First-principles data

Task: estimate the r2SCAN+D4 result for hafnium silicon telluride (#129).
Answer: volumetric mass density 8.24 g/cm³, energy relative to competing phases -18 meV atom⁻¹ and electronic density of states at the Fermi level N(EF) 0.21 per eV per atom
In the lab, HfSiTe (P4/nmm) shows a density of 8.47 g/cm³ (calculated from lattice parameters).